| compound | theory | remark | highest occupied level relative to the bulk valence band maximum [eV] | lowest empty level relative to the bulk conduction band minimum [eV] |
|---|---|---|---|---|
| Σ51 (551)[1-10] symmetric tilt grain boundary in diamond-cubic Si | DFT-r2SCAN | from thin grains and few k-points, so it can be tenths of an eV off | -0.02 | -0.12 |
| the Σ83 (735)[11-2] symmetric tilt grain boundary in diamond-cubic C | DFT-r2SCAN | from thin grains and few k-points, so it can be tenths of an eV off | -0.24 | -0.09 |
| Σ21 (4-21)[11-2] symmetric tilt grain boundary in diamond-cubic Ge | DFT-r2SCAN | from thin grains and few k-points, so it can be tenths of an eV off | -0.14 | -0.15 |
| (211) twinning interface in monoclinic HfO$_{2}$ | DFT-r2SCAN | from thin grains and few k-points, so it can be tenths of an eV off; the two grains' band edges are offset, which narrows the gap; may depend on the cell's size | 0.19 | 0.10 |
| (111) twinning interface in monoclinic ZrO$_{2}$ | DFT-r2SCAN | from thin grains and few k-points, so it can be tenths of an eV off; the two grains' band edges are offset, which narrows the gap | 0.22 | 0.09 |
| rutile SnO$_{2}$ (201)[010] symmetric tilt grain boundary | DFT-r2SCAN | from thin grains and few k-points, so it can be tenths of an eV off; the two grains' band edges are offset, which narrows the gap; may depend on the cell's size | -0.02 | -0.18 |
| the Σ19 (116)[1-10] symmetric tilt grain boundary in rock-salt MgO | DFT-r2SCAN | from thin grains and few k-points, so it can be tenths of an eV off | 0.77 | -1.73 |
| β-Ga$_{2}$O$_{3}$ (001) twin boundary | DFT-r2SCAN | from thin grains and few k-points, so it can be tenths of an eV off; the two grains' band edges are offset, which narrows the gap | -0.04 | 0.18 |
| the (411) twin boundary in rutile TiO2 | DFT-PBEsol | from thin grains and few k-points, so it can be tenths of an eV off; the two grains' band edges are offset, which narrows the gap; may depend on the cell's size; a lower structure may exist; the boundary is a wide layer | -0.23 | 0.14 |
| the (02-21) twin boundary in corundum Al2O3 | DFT-r2SCAN | from thin grains and few k-points, so it can be tenths of an eV off | 0.31 | -1.04 |